DFT results

CaBr2, neutral Br vacancy in a sheet, 36-atom cell by PBE → total magnetization of the cell 1 μB, largest atomic spin magnetic moment 0.052 μB
cubic titanium diphosphate (Pa-3, no. 205), substitutional Si impurity at the P site, 1 out of 8 by PBEsol → total magnetization of the cell 1 μB, largest atomic spin magnetic moment 0.131 μB
cubic perovskite KNiF3 (Pm-3m), O substituting for F, 16.7% O by PBE+U (remark: not the ground state) → total magnetization of the cell 4.912 μB, largest atomic spin magnetic moment 1.789 μB
Suzuki-type Na6CdCl8, neutral Na vacancy, supercell of 30 atoms by PBE (remark: doubtful) → total magnetization of the cell 1 μB